NaGaSe2 [Ibam] | SCAN | hole mass (harmonic mean over directions): 0.616 m_e
Ru2Mo3V4 [P-3m1], under 8 GPa pressure | PET-OMat-S (machine-learned potential) | volume: 14 Å³ per atom
EuMg2Ge2 [I4/mmm] | HSE06 | density of states within about 0.2 eV of the Fermi level: 0.276 states/eV per atom | spin polarisation near the Fermi level: 32.34 % | largest spin moment on one atom: 6.720 μB
CaAu4In2 [I4/mmm], -2% biaxial strain in the (100) plane | r2SCAN | density of states within about 0.2 eV of the Fermi level: 0.276 states/eV per atom | energy relative to the unstrained cell: 6.770 meV/atom | mean in-plane stress, positive in tension: -2.775 GPa
Zn4HgS3Se2 [I-4m2] | PET-MAD-S 1.6 (machine-learned potential) | formation energy: -0.8 eV per atom
C12H10Cl2ZnN2O4 [P-1], cell parameters taken from C12H10Cl2HgN2O4 | r2SCAN+D3(BJ) (remark: doubtful) | hole mass (harmonic mean over directions): 3.785 m_e
Si3GeC2 [Cmc21], +1% [100] uniaxial strain | LDA | calculated band gap: 0.9 eV
Ag3Pt4Ni [P3m1] | r2SCAN | density of states within about 0.2 eV of the Fermi level: 0.718 states/eV per atom | spin polarisation near the Fermi level: -6.09 %
Ti3W3Al2C4 [P3m1] | PBEsol | calculated band gap: 0.0 eV
WNi7 [I4/mmm] | EAM (force field) | volume: 11 Å³ per atom
V2HgZnO7 [C2], C2 chemical order, 33% hetero-pairs | r2SCAN | volume: 14 Å³ per atom
Pd3S [Cmcm], under biaxial strain of +1% in the (010) plane | PBEsol | volume: 15 Å³ per atom